MgCdZn$_{4}$Se$_{6}$ (P3m1, No. 156), -1.5% uniaxial strain along [1-100]
functional: r2SCAN
hole eff. mass (directional harmonic avg.): 0.449 mₑ
strain energy: 1.177 meV/atom
tension-positive uniaxial stress: -0.960 GPa

Sn$_{3}$ZnO$_{4}$ (Amm2, No. 38)
functional: r2SCAN+rVV10
hole eff. mass (directional harmonic avg.): 0.689 mₑ

TiSiC2 (P63mc), on the lattice of HfSiC2
functional: WC
remark: doubtful
hole eff. mass (directional harmonic avg.): 1.693 mₑ

SrCaFeN2 (C2/m)
functional: r2SCAN
hole eff. mass (directional harmonic avg.): 2.085 mₑ
maximum site-projected spin moment: 2.817 Bohr magnetons

corundum-type indium sulphide, +1.8% shear strain between [11-20] and [1-100]
functional: PBEsol
hole eff. mass (directional harmonic avg.): 0.653 mₑ
strain energy: 0.586 meV/atom
stress in shear: 0.477 GPa

SbS$_{2}$ (C2/m, No. 12), +3% biaxial strain in the (001) plane
functional: r2SCAN+D3(BJ)
hole eff. mass (directional harmonic avg.): 0.377 mₑ
strain energy: 12.63 meV/atom
mean in-plane normal stress in the tension-positive convention: 2.856 GPa

BaLa$_{2}$PdO$_{5}$ (P4/mbm, No. 127)
functional: AM05
remark: doubtful
hole eff. mass (directional harmonic avg.): 3.575 mₑ

Ag2MgSiO4 (I-4), at 4 GPa
functional: HSE06
remark: doubtful
hole eff. mass (directional harmonic avg.): 2.171 mₑ

C$_{34}$H$_{16}$ (P2$_{1}$/c, No. 14), -2.25% biaxial strain in the (001) plane, other dimensions held
functional: vdW-DF-cx
hole eff. mass (directional harmonic avg.): 2.827 mₑ

Ca$_{4}$N$_{2}$HBr (R-3m, No. 166)
functional: TASK
remark: doubtful
hole eff. mass (directional harmonic avg.): 3.327 mₑ

Ba$_{2}$SnI$_{6}$ (R-3m, No. 166)
functional: r2SCAN+rVV10
remark: doubtful
hole eff. mass (directional harmonic avg.): 1.337 mₑ

Zr$_{3}$Si$_{5}$C$_{8}$ (P3m1, No. 156)
functional: r2SCAN
hole eff. mass (directional harmonic avg.): 0.388 mₑ

C$_{6}$H$_{14}$Fe$_{2}$N$_{4}$O$_{4}$Se$_{2}$ (P-1, No. 2)
functional: optB88-vdW+U
hole eff. mass (directional harmonic avg.): 2.658 mₑ

LiAg$_{2}$TaSe$_{4}$ (I-4, No. 82), -3% uniaxial strain along [100]
functional: HSE06
remark: doubtful
hole eff. mass (directional harmonic avg.): 0.886 mₑ

HgB$_{2}$C$_{8}$N$_{8}$ (P-3m1, No. 164), at 1.5 GPa
functional: HSE06+D3
remark: doubtful
hole eff. mass (directional harmonic avg.): 3.155 mₑ

GaSCl (Amm2, No. 38)
functional: rev-vdW-DF2
hole eff. mass (directional harmonic avg.): 1.635 mₑ

LiAlC4N4 (P-43m)
functional: WC
remark: doubtful
hole eff. mass (directional harmonic avg.): 3.876 mₑ

Cl (elemental chlorine) (C2/m, No. 12)
functional: rVV10
remark: doubtful
hole eff. mass (directional harmonic avg.): 0.951 mₑ

Ga$_{2}$Te$_{3}$ (digallium tritelluride) (I4$_{1}$md, No. 109), on the lattice of Al2Te3
functional: LDA
hole eff. mass (directional harmonic avg.): 0.277 mₑ
measured: unstrained Ga2Te3 (α, cubic, F-43m): hole mass 0.23 m_e

Cs2PbF2I4 (I4/mmm)
functional: LDA
remark: doubtful
hole eff. mass (directional harmonic avg.): 0.831 mₑ

LiCu2TaSeS3 (Imm2)
functional: r2SCAN
remark: doubtful
hole eff. mass (directional harmonic avg.): 0.844 mₑ

SiC2N4 (Pn-3m), +3% biaxial strain in the (001) plane
functional: r2SCAN
remark: doubtful
hole eff. mass (directional harmonic avg.): 0.885 mₑ

C$_{32}$H$_{22}$Br$_{2}$O$_{2}$ (P-1, No. 2), at 2 GPa
functional: HSE06+D3(BJ)
remark: doubtful
hole eff. mass (directional harmonic avg.): 1.056 mₑ

ordered Ba$_{0.5}$Sr$_{0.5}$PtO$_{3}$ (P3m1, No. 156)
functional: PBEsol
hole eff. mass (directional harmonic avg.): 2.310 mₑ

C5H8Te3 (C2/c)
functional: r2SCAN+D3(BJ)
hole eff. mass (directional harmonic avg.): 1.276 mₑ

Cs6RbKAg4P4 (Cm)
functional: PBEsol
hole eff. mass (directional harmonic avg.): 1.332 mₑ

CsAgCdTe$_{2}$ (I-4m2, No. 119)
functional: mTASK
remark: doubtful
hole eff. mass (directional harmonic avg.): 0.668 mₑ

Cs$_{2}$HI (P4/mbm, No. 127)
functional: MS2
hole eff. mass (directional harmonic avg.): 3.650 mₑ

ordered Ga$_{0.5}$Al$_{0.5}$Te$_{0.125}$Se$_{0.875}$ (P3m1, No. 156)
functional: r2SCAN+D3(BJ)
hole eff. mass (directional harmonic avg.): 0.283 mₑ

SiSe$_{2}$ (silicon(IV) selenide) (P-3m1, No. 164), +2.25% biaxial strain in the (0001) plane, other dimensions held
functional: rVV10
remark: doubtful: the gap is so narrow that the bands may be inverted
hole eff. mass (directional harmonic avg.): 0.848 mₑ

CaIrO3-type magnesium metagermanate, +0.5% biaxial strain in the (001) plane
functional: r2SCAN
hole eff. mass (directional harmonic avg.): 1.662 mₑ
strain energy: 0.482 meV/atom
mean in-plane normal stress in the tension-positive convention: 2.198 GPa

C6H9N5Pd (P-1), at 8 GPa
functional: HSE06+D3(BJ)
remark: doubtful
hole eff. mass (directional harmonic avg.): 2.018 mₑ